r2SCAN+rVV10 run on Ca₂MnSbO₆ (P2₁/m, monoclinic) (remark: not the ground state) finished: largest spin moment on one atom = 3.478 μB
LAK run on HfSnSSe₃, neutral Se vacancy defect (site 3 of 3) in a sheet, 24 atoms per supercell (remark: doubtful) finished: electron affinity = 5.0 eV